According to r²SCAN+rVV10 shifted to the HSE06 gap, orthorhombic indium gallium chloride (InGaCl4) (space group Pnma) has an optical absorption edge at 1 μm⁻¹ (direct transitions only) of 4.69 eV, a calculated absorption threshold measured from the band-gap energy of 0.22 eV, an optical absorption edge at 10 μm⁻¹ (direct transitions only) of 5.05 eV, an absorption coefficient at 589 nm from direct transitions of 0.00 per μm and an ideal solar cell efficiency for a 0.5 μm thick absorber with direct absorption only of 0.0 %.
At the r²SCAN shifted to the HSE06 gap level, orthorhombic Rb2H5B (space group Imm2) shows an optical absorption edge at 1 μm⁻¹ (direct transitions only) of 4.85 eV, a calculated absorption threshold measured from the band-gap energy of 0.01 eV, an optical absorption edge at 10 μm⁻¹ (direct transitions only) of 4.99 eV, an absorption coefficient at 589 nm from direct transitions of 0.00 per μm and an ideal solar cell efficiency for a 0.5 μm thick absorber with direct absorption only of 0.0 %.